Simulation summary

Calculations on a neutral missing Ga atom in ordered Ga₀.₅Al₀.₅ (C2/m) (36-atom supercell) with PBE yield an electronic density of states near the Fermi level (within about 0.4 eV) of 0.397 states/eV per atom. With PBE+D3(BJ), we obtain for Cl substituting for Se in 1T-PtSe2 (P-3m1) (1 in 18) an electronic density of states near the Fermi level (within about 0.4 eV) of 0.305 states/eV per atom.